First-principles data

## SrSiO3(010) [#33], 11.3 Å film
HLE17 results
theoretical E_g (direct): 5.128 eV

## 6R-CaSi2
r²SCAN results
average DOS within approximately ±0.2 eV of the Fermi level: 0.147 states/eV per atom